Simulation summary

Q: What does r2SCAN meta-GGA give for nickel indium nitride (Ni3InN) (Pm-3m)?
A: The bulk modulus is 203 GPa.

Q: What does strained cells' stresses (r²SCAN+U) give for rubidium thallium copper oxide (RbTlCu2O2) (P-4m2) (temperature: 300, bands: hse06, carriers: holes, doping: 19)?
A: The longitudinal modulus, as AMSET was given it is 37 GPa.

Q: What does Boltzmann equation in the hybrid HSE06 give for La4LuBiV6O24 (I-4m2)?
A: The mean width of the phonons, as a share of their frequency, in HSE06 at 300 K is 9.6 %.

Q: What does r²SCAN+U give for niobium molybdenum oxide (NbMoO4) (P2/c)?
A: The theoretical Kane energy of the transition across the least direct gap is 0.08 eV, the theoretical height of the onset of absorption above the band gap is 0.30 eV, the birefringence at 589 nm is 0.186 and the refractive index at 589 nm is 2.76.

Task: estimate the r²SCAN, of the electrons alone, at long wavelengths result for SmY2Ta3O12 (C2/c).
Answer: birefringence 0.114 and refractive index 2.072

Q: What does DFT (PBEsol) give for iridium beryllium silicide (Ir4BeSi2) (Pnma)?
A: The density is 15.78 g/cm³, the energy above competing phases is 32 meV/atom and the states at Fermi level is 0.21 per eV per atom.

Q: What does r2SCAN meta-GGA give for ScPtAs (F-43m)?
A: The volume is 19.2 Å³/atom.

Task: estimate the r2SCAN meta-GGA result for CaHo6FeNi8Sb8 (F-43m).
Answer: formation energy -0.83 eV/atom